* wurtzite AlN (space group P63mc), Zn on Al's site next to Zr on Al's site, charge +1, spin 1/2, about Cs symmetry, nucleus: Al with 4 N at 1.87 to 1.90 Å, 1.9 Å from the atom with the most spin, mean of 2 alike: HSE quadrupole coupling constant CQ(²⁷Al) 4.91 MHz, ηQ 0.43, integrated spin magnetization in the atom's Voronoi volume -0.003 electrons, s-projected spin magnetization within the atom's PAW sphere -0.003 electrons, p-projected spin magnetization within the atom's PAW sphere -0.004 electrons, d-projected spin magnetization within the atom's PAW sphere 0.003 electrons
* α-Al2O3 (space group R-3c), Zr on Al's site next to Zr on Al's site, charge -1, spin 1/2, about Ci symmetry, nucleus: Al with 6 O at 1.83 to 2.11 Å, 2.77 Å from the atom with the most spin, mean of 2 alike: PBEsol on HSE06 geometries quadrupole coupling constant CQ(²⁷Al) -7.72 MHz, integrated spin magnetization in the atom's Voronoi volume 0.002 electrons